At the HSE06 on r²SCAN geometries level, an O atom (bonded to 2 Ga and 1 Zn at 1.83 to 1.97 Å) in low-density amorphous InGaZnO₄ (5.53 g/cm³) (pristine, quenched model 4) (remark: such values missed their lab check; a learned potential made the glass) shows an oxygen-17 quadrupolar coupling C_Q of -5.25 MHz.